Within r2SCAN, La3Cu on amorphous HfO2 (remark: a learned potential made the glass; this method failed a lab check: effective work function on HfO₂) is found to have an effective work function of 3.29 eV.